SrCd2H6 in P-31m | AFQMC | E_coh per atom: 1.961 eV per atom
TiIr2Cu in P4/mmm | optB88-vdW | calculated Eg: 0.00 eV
ordered AgInTe0.5Se1.5 in C2 | GGA-PBEsol | enthalpy of formation: -0.33 eV per atom
ZrSnPtSe6 in Cm | r2SCAN+D3(BJ) (remark: without LO-TO splitting) | highest-frequency Γ mode without LO–TO splitting: 268 1/cm
ZnVN2 in R-3m | r2SCAN+D3(BJ)-ATM | cell volume per atom: 9.2 A^3/atom
SrIrFeGe2 in I-4m2 | HSE | electronic density of states near the Fermi level (within about 0.4 eV): 0.355 states/eV per atom
Ca2SnSe2S2 in Pbam | HISS | G_VRH: 30.43 GPa | E_VRH: 76.84 GPa | ω_max(Γ) of the simulation cell: 319.3 1/cm | ν (Hill average): 0.263 | isotropic aggregate VP: 4.796 km s⁻¹ | transverse elastic wave velocity in the polycrystal: 2.721 km s⁻¹
K2SrCd2S4 in C2/m | HSE | calculated Eg: 2.66 eV
Hf2NbAu in P4/mmm | PET-MAD-S 1.6 (machine-learned potential) | cell volume per atom: 19.5 A^3/atom
zinc blende magnesium sulphide | WC | calculated Eg: 3.38 eV
NiBiSe in Pmn2_1 | optPBE-vdW | calculated Eg: 0.00 eV
Na2LiTaS4 in P-42m, +2% strain along [100], no Poisson relaxation | GGA-PBEsol (remark: without LO-TO splitting) | highest-frequency Γ mode without LO–TO splitting: 441 1/cm
NaSr2LaS4 in P2/m | PBEsol+D3 | enthalpy of formation: -2.23 eV per atom
ZrMoN in P4/nmm, +0.5% uniaxial deformation along [110] | r²SCAN | cell volume per atom: 13.5 A^3/atom
Mg2Cd4S5Se in Pmm2 | Hartree-Fock | cell volume per atom: 21.5 A^3/atom
TiV2WN4 in P3m1 | GGA-PBEsol (remark: doubtful) | basal-plane resistivity due to electron-phonon scattering at 300 K: 28.18 μΩ-cm | phonon-limited electrical resistivity ρc at 300 K: 840.8 μΩ-cm | λ: 0.302 | electron mean free path at 300 K: 8.059 nm
ordered SnS1.5Te0.5 in P3m1 | BEEF-vdW (remark: doubtful: it relaxed to a cell whose proportions differ from the given one's by over 8%) | electronic density of states near the Fermi level (within about 0.2 eV): 0.283 states/eV per atom
Pd6Ge2Si in P-62m, at the lattice parameters of Ni6Ge2Si | GGA-PBEsol | mean nearest-neighbor separation: 2.344 Å | Pd-site bond distance averaged over the first neighbor shell: 2.526 Å
In3GaSe2S2 in Cm | r2SCAN+rVV10 | hole effective mass mh* harmonically averaged over directions: 0.424 m_e
ScPt2Ga in P4/mmm | HSE | bulk elastic modulus: 167 GPa
ordered Cd0.75Zn0.25O in P-43m, under biaxial strain of +1% in the (110) plane, other dimensions fixed | WC | strain energy: 2.510 meV/atom | average of the two in-plane principal stresses (tension taken as positive): 2.598 GPa
Sn3STe2 in Cm | HSE | calculated minimum direct band gap: 0.441 eV
Fr2Cs2CuBr3 in Cmmm | DFT-LDA (remark: doubtful: it includes the strain energy of another functional's geometry) | ΔH_mix relative to Fr4CuBr3 (Cmmm) and Cs4CuBr3 (Cmmm): -0.914 meV/atom
ordered AgInSe0.5S1.5 in C2, +1% biaxial strain parallel to (001) | r²SCAN (remark: without LO-TO splitting) | highest-frequency Γ mode without LO–TO splitting: 314 1/cm